DFT results

- GaN₆Sc₅ in P-3m1, carbon-for-nitrogen substitution (C_N) (site 3 of 3), 16.7% C doping: LDA (remark: doubtful) net magnetic moment of the simulation cell (spin only) 0.190 μ_B, maximum site-projected spin moment 0.073 μ_B
- perovskite KNiF3 in Pm-3m, neutral K vacancy, 40-atom cell: PBEsol+U (remark: doubtful) net magnetic moment of the simulation cell (spin only) 0.124 μ_B, maximum site-projected spin moment 1.816 μ_B
- BLiO₄Si in I-4, neutral antisite boron on the silicon sublattice (B_Si), supercell of 35 atoms: GGA-PBEsol net magnetic moment of the simulation cell (spin only) 1 μ_B, maximum site-projected spin moment 0.152 μ_B
- ordered In₀.₇₅Ga₀.₂₅As in Amm2, neutral vacant arsenic site (Va_As) (next to 1 Ga and 3 In), supercell of 32 atoms: r2SCAN+D3(BJ)-ATM (remark: doubtful) net magnetic moment of the simulation cell (spin only) 0.259 μ_B, maximum site-projected spin moment 0.022 μ_B
- ordered Si₀.₆₂₅Ge₀.₃₇₅ in P-43m, indium-for-silicon substitution (In_Si) (next to 4 Si), 20% In doping: rSCAN (remark: doubtful) net magnetic moment of the simulation cell (spin only) 0.277 μ_B, maximum site-projected spin moment 0.025 μ_B
- Ge5Si in P3m1, Ga substituting for Ge (site 7 of 10), 2.5% Ga: r²SCAN (remark: doubtful) net magnetic moment of the simulation cell (spin only) 0.328 μ_B, maximum site-projected spin moment 0.022 μ_B
- GaIn₃Se₃Te in P3m1, mercury-for-indium substitution (Hg_In) (next to 1 In and 3 Te), 1 in every 12 substituted: BLYP+D3(BJ) (remark: doubtful) net magnetic moment of the simulation cell (spin only) 0.000 μ_B, maximum site-projected spin moment 0.000 μ_B
- calcite-type BGaO₃, tin-for-gallium substitution (Sn_Ga), 1 in every 8 substituted: LDA (remark: doubtful: the moment doesn't fit the electron count, so bands are partly filled on this k-mesh) net magnetic moment of the simulation cell (spin only) 0.886 μ_B, maximum site-projected spin moment 0.312 μ_B
- GeO₆Te₂ in P2₁/c, chlorine-for-oxygen substitution (Cl_O) (site 2 of 3), 1 in every 24 substituted: GGA-PBEsol net magnetic moment of the simulation cell (spin only) 1 μ_B
- ordered Cd₀.₂Mg₀.₈O in I-4m2, nitrogen-for-oxygen substitution (N_O) (site 3 of 3), 10% N doping: GGA-PBEsol net magnetic moment of the simulation cell (spin only) 1.002 μ_B, maximum site-projected spin moment 0.510 μ_B
- AlN, germanium-for-aluminum substitution (Ge_Al), 1 in every 18 substituted: r²SCAN net magnetic moment of the simulation cell (spin only) 0.999 μ_B, maximum site-projected spin moment 0.217 μ_B
- Cd3S2Se in P3m1, Ga substituting for Cd (site 5 of 6), 1 in 18: GGA-PBE (remark: doubtful: the moment doesn't fit the electron count, so bands are partly filled on this k-mesh) net magnetic moment of the simulation cell (spin only) 0.555 μ_B, maximum site-projected spin moment 0.091 μ_B
- NaSbO3 in Fd-3m, neutral Na vacancy, 40-atom cell: GGA-PBE net magnetic moment of the simulation cell (spin only) 1 μ_B, maximum site-projected spin moment 0.073 μ_B
- GeSiO4 in Cmmm, Cl substituting for O (next to 1 Ge and 2 Si), 1 in 16: HSE06+D3(BJ) (remark: doubtful) net magnetic moment of the simulation cell (spin only) 0.000 μ_B, maximum site-projected spin moment 0.000 μ_B
- ILi in P6₃mc, tellurium-for-iodine substitution (Te_I), 1 in every 18 substituted: GGA-PBE net magnetic moment of the simulation cell (spin only) 1 μ_B, maximum site-projected spin moment 0.327 μ_B
- ordered Ga₀.₅Sc₀.₅N in P-4m2, neutral vacant nitrogen site (Va_N), supercell of 32 atoms: r²SCAN (remark: doubtful) net magnetic moment of the simulation cell (spin only) 1 μ_B
- CdHgS₃Zn in P3m1, neutral vacant cadmium site (Va_Cd) (site 2 of 2), supercell of 36 atoms: GGA-PBE (remark: doubtful: the moment doesn't fit the electron count, so bands are partly filled on this k-mesh) net magnetic moment of the simulation cell (spin only) 1.544 μ_B, maximum site-projected spin moment 0.191 μ_B
- NaMgBO3 in C2/c, Ge substituting for B, 16.7% Ge: GGA-PBE net magnetic moment of the simulation cell (spin only) 1 μ_B, maximum site-projected spin moment 0.309 μ_B
- O₈S₂V in R3, neutral vacant oxygen site (Va_O) (site 3 of 8), supercell of 33 atoms: PBEsol+U net magnetic moment of the simulation cell (spin only) 3 μ_B, maximum site-projected spin moment 1.123 μ_B
- N₅Sc₄Y in C2/m, neutral vacant scandium site (Va_Sc) (site 2 of 2), supercell of 50 atoms: r2SCAN+D3(BJ) (remark: doubtful) net magnetic moment of the simulation cell (spin only) 1 μ_B
- ordered Ta₀.₅Nb₀.₅Co₂ in F-43m, neutral vacant tantalum site (Va_Ta), supercell of 24 atoms: GGA-PBEsol (remark: doubtful) net magnetic moment of the simulation cell (spin only) 2.621 μ_B
- ClLi in Immm, selenium-for-chlorine substitution (Se_Cl), +1.5% biaxial strain in the (110) plane, 1/27 doping: GGA-PBEsol net magnetic moment of the simulation cell (spin only) 1 μ_B, maximum site-projected spin moment 0.327 μ_B
- Li4Cl3Br in Cmmm, neutral Br vacancy, 32-atom cell: GGA-PBE net magnetic moment of the simulation cell (spin only) 1 μ_B, maximum site-projected spin moment 0.015 μ_B
- orthorhombic H₂Sr, potassium-for-strontium substitution (K_Sr), 1 in every 8 substituted: r2SCAN+D4 (remark: doubtful) net magnetic moment of the simulation cell (spin only) 0.247 μ_B, maximum site-projected spin moment 0.013 μ_B
- Cr₃LiO₈ in Pnnm, neutral oxygen interstitial (Oᵢ), supercell of 48 atoms: r2SCAN+rVV10 (remark: not the ground state) net magnetic moment of the simulation cell (spin only) 12 μ_B, maximum site-projected spin moment 2.298 μ_B
- AlCuTe₂ in P3m1, chlorine-for-tellurium substitution (Cl_Te) (next to 3 Al and 1 Cu), 5.56% Cl doping: PBE+D4 (remark: doubtful: the moment doesn't fit the electron count, so bands are partly filled on this k-mesh) net magnetic moment of the simulation cell (spin only) 0.817 μ_B, maximum site-projected spin moment 0.472 μ_B
- S₄SnTi in P-3m1, antimony-for-titanium substitution (Sb_Ti), 1 in every 4 substituted: PBEsol0 (remark: doubtful) net magnetic moment of the simulation cell (spin only) 0.500 μ_B, maximum site-projected spin moment 0.074 μ_B
- ordered W₀.₅Mo₀.₅S₂ in R3m, antimony-for-sulfur substitution (Sb_S) (site 4 of 4), 1 in every 16 substituted: PBE+D3(BJ) (remark: doubtful: the moment doesn't fit the electron count, so bands are partly filled on this k-mesh) net magnetic moment of the simulation cell (spin only) 0.782 μ_B, maximum site-projected spin moment 0.109 μ_B
- Mg₂N₄SiSn in I-4, neutral vacant silicon site (Va_Si), supercell of 32 atoms: mBJ net magnetic moment of the simulation cell (spin only) 4 μ_B, maximum site-projected spin moment 0.596 μ_B
- In6SbAs2P3 in P31m, Pb substituting for In (next to 1 As and 3 P), 5.56% Pb: HSE06 (remark: doubtful) net magnetic moment of the simulation cell (spin only) 1 μ_B
- Cd₃Se₂Te in P3m1, arsenic-for-tellurium substitution (As_Te), 1 in every 4 substituted: revPBE+D3(BJ) (remark: doubtful: the moment doesn't fit the electron count, so bands are partly filled on this k-mesh) net magnetic moment of the simulation cell (spin only) 0.555 μ_B, maximum site-projected spin moment 0.237 μ_B
- Cd₂MgO₆Zn₃ in R3, copper-for-cadmium substitution (Cu_Cd) (site 2 of 2), 1 in every 4 substituted: GGA-PBE net magnetic moment of the simulation cell (spin only) 1 μ_B, maximum site-projected spin moment 0.595 μ_B